Calculated properties

InCo<sub>6</sub>ScN<sub>2</sub> [P4/mmm, No. 123], biaxially strained by -1% in the (001) plane by DFT-PBEsol -> net magnetization 0.51 μ_B/atom
NbVO<sub>4</sub> [I-4m2, No. 119] by optB88-vdW -> net magnetization 0.31 μ_B/atom